First-principles data

With HSE06 hybrid DFT, we obtain for the N$_{\mathrm{Si}}$-V$_{\mathrm{Si}}$ complex in elemental silicon (charge 0, spin 1/2, about Cs symmetry, nucleus: Si with 3 Si at 2.33 to 2.34 Å, with the most spin) (remark: the isotropic part lacks core polarization) an isotropic ²⁹Si hyperfine coupling a of -293 MHz and an axial ²⁹Si hyperfine coupling b (A∥ = a + 2b) of -57.1 MHz.